DFT results

amorphous Ta₅₀C₂₅N₂₅ with one Ta atom replaced by W, mean across local environments, one per site
functional: RPBE on r²SCAN geometries
remark: not checked against measurements; a learned potential made the glass
E_f of the substitutional defect relative to bulk W and bulk Ta: 1.15 eV

Pt in place of one Si atom in the top plane of the Ru/Si-terminated CsCl-type RuSi(110) surface
functional: rev-vdW-DF2
remark: this method missed its lab check on pure metals
substitution energy of Pt for Si relative to bulk Pt and bulk Si: 1.47 eV
E_seg (vs. equivalent site 4.2 Å deep, negative when this site is preferred): -1.04 eV

substitutional Ge at a top-layer Si site of Ni/Si-terminated NiSi(010), axes chosen so that b < a < c
functional: rev-vdW-DF2
remark: this method missed its lab check on pure metals
substitution energy of Ge for Si relative to bulk Ge and bulk Si: -0.14 eV
E_seg (vs. equivalent site 5.0 Å deep, negative when this site is preferred): -0.62 eV

Al_Rh defect 5.2 Å below the Rh(110) surface
functional: r²SCAN+rVV10 on rescaled rev-vdW-DF2 geometries
remark: the same calculation in rev-vdW-DF2 missed its lab check on pure metals; run without spin, though it may be magnetic
substitution energy of Al for Rh relative to bulk Al and bulk Rh: -2.00 eV

O in place of one Ti atom 4.7 Å below the Si-terminated C54-TiSi2(111) surface, axes a < b < c, O relaxes off the site
functional: BEEF-vdW on rescaled rev-vdW-DF2 geometries
remark: the same calculation in rev-vdW-DF2 missed its lab check on pure metals; the clean surface is partly reconstructed
substitution energy ΔE_sub (O reservoir: H₂O gas minus H₂, Ti reservoir: solid Ti): 3.70 eV

one hafnium atom incorporated in MnP-type RhSi at the silicon lattice site 1.4 Å below the (011) surface terminated by silicon, axes chosen so that b < a < c
functional: RPBE on rescaled rev-vdW-DF2 geometries
remark: the same calculation in rev-vdW-DF2 missed its lab check on pure metals; a whole plane shifted sideways, so it may depend on the slab's size
substitution energy of Hf for Si relative to bulk Hf and bulk Si: 1.05 eV

substitutional N on one Si site 3.0 Å below the Si-terminated NiSi₂(111) surface, nitrogen relaxes away from the ideal site
functional: BEEF-vdW on rescaled rev-vdW-DF2 geometries
remark: the same calculation in rev-vdW-DF2 missed its lab check on pure metals
reaction energy of N-for-Si substitution by NH₃ gas, with 3/2 H₂(g) and solid Si as by-products: 2.91 eV
E_seg (vs. equivalent site 4.6 Å deep, negative when this site is preferred): -0.06 eV

one Ni atom occupying the Al lattice site 2.1 Å below the Al/Ni-terminated (110) face of NiAl
functional: r²SCAN+rVV10 on rescaled rev-vdW-DF2 geometries
remark: the same calculation in rev-vdW-DF2 missed its lab check on pure metals
substitution energy E_sub (Ni from FM bulk Ni, Al to bulk Al): 1.35 eV
E_seg (vs. equivalent site 4.2 Å deep, negative when this site is preferred): 0.08 eV

Ag_Cu defect 1.8 Å below the Cu(100) surface
functional: r²SCAN+rVV10 on rescaled rev-vdW-DF2 geometries
remark: the same calculation in rev-vdW-DF2 missed its lab check on pure metals
substitution energy of Ag for Cu relative to bulk Ag and bulk Cu: 0.57 eV
E_seg (vs. equivalent site 5.4 Å deep, negative when this site is preferred): 0.05 eV

Ge in place of one Al atom in the top plane of the Al-terminated Al3Ta(110) surface
functional: r²SCAN+rVV10 on rescaled rev-vdW-DF2 geometries
remark: the same calculation in rev-vdW-DF2 missed its lab check on pure metals
substitution energy of Ge for Al relative to bulk Ge and bulk Al: -0.07 eV
E_seg (vs. equivalent site 5.3 Å deep, negative when this site is preferred): -0.65 eV

N_Mo defect 3.0 Å below the Mo(100) surface, nitrogen relaxes away from the ideal site
functional: BEEF-vdW on rescaled rev-vdW-DF2 geometries
remark: the same calculation in rev-vdW-DF2 missed its lab check on pure metals
reaction energy of N-for-Mo substitution by NH₃ gas, with 3/2 H₂(g) and solid Mo as by-products: 2.35 eV
E_seg (vs. equivalent site 4.6 Å deep, negative when this site is preferred): -0.30 eV

one carbon atom incorporated on the ruthenium sublattice of RuAl at 2.1 Å below the Al/Ru-terminated (110) face, carbon relaxes away from the ideal site
functional: rev-vdW-DF2
remark: this method missed its lab check on pure metals
substitution energy of C for Ru (C referenced to gas-phase CH₄ minus 2 H₂, Ru to solid Ru): 2.94 eV
E_seg (vs. equivalent site 4.2 Å deep, negative when this site is preferred): -0.96 eV

W in place of one Ru atom 4.6 Å below the Ru(10-10) surface
functional: BEEF-vdW on rescaled rev-vdW-DF2 geometries
remark: the same calculation in rev-vdW-DF2 missed its lab check on pure metals
substitution energy of W for Ru relative to bulk W and bulk Ru: -0.25 eV

In substituting for one W atom in the first layer of the W(110) surface
functional: rev-vdW-DF2
remark: this method missed its lab check on pure metals
reaction energy of In-for-W substitution by InH₃ gas, with 3/2 H₂(g) and solid W as by-products: -2.98 eV
E_seg (vs. equivalent site 4.4 Å deep, negative when this site is preferred): -2.81 eV

substitutional Mo on one Si site 0.4 Å below the Si-terminated TaSi₂(10-12) surface
functional: RPBE on rescaled rev-vdW-DF2 geometries
remark: the same calculation in rev-vdW-DF2 missed its lab check on pure metals
substitution energy of Mo for Si relative to bulk Mo and bulk Si: 2.07 eV
E_seg (vs. equivalent site 4.2 Å deep, negative when this site is preferred): 0.03 eV

Ga_Ti in γ-TiAl(110) (Al termination, site depth 4.2 Å), planes indexed using the cell with four atoms
functional: BEEF-vdW on rescaled rev-vdW-DF2 geometries
remark: the same calculation in rev-vdW-DF2 missed its lab check on pure metals
reaction energy of Ga-for-Ti substitution by GaH₃ gas, with 3/2 H₂(g) and solid Ti as by-products: -1.23 eV